DFT results

At the HSE06 hybrid DFT level, FrGaSSe [No. 2] shows a calculated energy band gap of 3.6 eV. At the r2SCAN+rVV10 level, substitutional germanium on the phosphorus site (GeP) in ordered Ba₀.₅Sr₀.₅AgP [No. 164] (1 in every 8 substituted) shows a ΔE_sub of 1.4 eV. At the vdW-DF2 level, a neutral phosphorus vacancy (VP) in La₂RuIrP₂O₂ [No. 115] (32-site supercell) shows a DOS near E_F (about ±0.4 eV) of 0.193 states/eV per atom. According to rev-vdW-DF2, an ultrathin sheet of ordered MoSe₁.₈Te₀.₂ [No. 8] (2 layers thick) (remark: doubtful) has an E_vac − E_VBM of 5.5 eV.